Simulation summary

We ran G₀W₀@r²SCAN + r²SCAN relaxation energies on Pt_i in Si2ON2 (disilicon dinitride oxide) (Cmc21, No. 36) (remark: a lower state may be missing; spin-orbit coupling matters here, and is left out; less sure for a partly filled d or f shell; a charge may not be stable; an unsure finite-size correction; the carriers may be the host's own; the host's gap may be too narrow; not converged with the cell's size; not checked against measurements) and found that its transition level above valence band (-2/-4) is 7.22 eV.

When an isolated pair of neutral Li and Cu atoms (lowest electronic state found, relative to the separate atoms) is calculated with scalar-relativistic PBE0 (remark: not checked against measurements), the interaction energy (0.07 Å apart) is 10675.6 eV, the interaction energy (0.1 Å apart) is 6258.3 eV, the interaction energy (0.125 Å apart) is 4374.6 eV, the interaction energy (0.15 Å apart) is 3198.6 eV, the interaction energy (0.2 Å apart) is 1840.8 eV and the interaction energy (0.25 Å apart) is 1128.2 eV.

When Mo_Zn in zincite (zinc oxide) (defects of charge +4 at 1×10²⁰ cm⁻³, no scattering by free electrons or holes, mean over crystal directions) is calculated with PBEsol (partly with r²SCAN force constants) + T-matrix and Boltzmann transport (remark: the same calculation in r2SCAN missed its lab check on dopants that give free carriers; the defect's scattering is probably a little low; the change in the bonds probably reaches beyond the atoms calculated; rough, as a distortion around the defect is nearly unstable), the lattice thermal conductivity at 300 K (with only the defect's force-constant change) is 17.1 W/(m K).

When interstitial O in amorphous In-Ga oxide (In:Ga = 1:2) (at a site where it rests at charge 0 as a peroxide ion, with O bonded to Ga at 1.82 Å, and O bonded to Ga at 1.81 Å, Ga at 2.22 Å) is calculated with r2SCAN (remark: a learned potential made the glass; not checked against measurements, and a related check on crystals missed; a single hole may be bound too weakly; one site in one model; includes a lasting rearrangement of the glass; a lower form of another sort isn't counted), the transition level below conduction band (0/-1) is 0.80 eV and the transition level above valence band (0/-1) is 0.97 eV.